DFT results

When In6Au2AgNi3 (R-3) is calculated with PBEsol, the volume is 19 Å³/atom. We ran PBEsol on ordered Hg0.25Cd0.75Se0.5Te0.5 (Cmm2) and found that its energy of formation is -0.4 eV/atom. When Zn2Ir4NbHf (P4/mmm) is calculated with r2SCAN, the density of states within about 0.2 eV of the Fermi level is 0.274 states/eV per atom. When ZnTaZr (Imma) is calculated with r2SCAN+SOC, the energy of formation is -0.1 eV/atom. When RbClF (I4/mmm) (on the lattice of KClF) is calculated with HSE06, the calculated band gap is 4.8 eV. We ran PET-MAD-S 1.6 (machine-learned potential) on PdAgSrGe2 (I-4m2) and found that its elastic constant C44 is 40.32 GPa, its Poisson's ratio (Hill average) is 0.318, its longitudinal speed of sound in a polycrystal is 4.051 km/s, its transverse speed of sound in a polycrystal is 2.091 km/s and its elastic Debye temperature is 255.0 K. We ran r2SCAN on Bi2Hf3 (R-3m) and found that its density of states within about 0.2 eV of the Fermi level is 0.565 states/eV per atom. When CePdBi (P63/mmc) (on the lattice of CePdSb) is calculated with PBEsol, the lowest optical phonon at the zone centre (negative if imaginary) is -74.57 cm⁻¹. We ran r2SCAN+D3(BJ) on ordered TiS1.25Te0.75 (P3m1) and found that its volume is 22 Å³/atom. When PbTe2 (I4/mcm) (+6.75% shear strain between [110] and [001]) is calculated with SevenNet-0 (machine-learned potential) (remark: without LO-TO splitting), the top optical phonon is 170 cm-1. We ran PET-OMAD-S (machine-learned potential) on Sn2CaS3 (I4/mmm) and found that its bulk modulus is 58 GPa. We ran HSE12 on V5ZrC6 (P4/mmm) (in the ZrTi5C6 lattice) and found that its calculated band gap is 0.0 eV. When GaSb-I (under 4 GPa) is calculated with HSE06, the calculated smallest direct gap is 1.241 eV. Experimentally, GaSb (zinc-blende, F-43m) at ambient pressure has a band gap of 0.68 eV (direct). We ran optB88-vdW on InSc2YN4 (R3m) and found that its calculated band gap is 0.8 eV. We ran MACE-MPA-0 (machine-learned potential) on SnSrBaS4 (Ama2) and found that its bulk modulus is 28 GPa. When TiWC2 (P31m) is calculated with MS0, the density of states within about 0.4 eV of the Fermi level is 0.409 states/eV per atom.